{"compound": "cyclo[CCCHCH(O)CHCH] adsorbed on Ru(10-15)", "method": "rev-vdW-DF2", "shortest O-Ru distance (adsorbate O, surface Ru) [Å]": 2.06, "shortest C-Ru distance (adsorbate C, surface Ru) [Å]": 2.05, "intra-adsorbate O–C bond length [Å]": 1.46, "r_max(C–C), adsorbate-internal bonds [Å]": 1.52}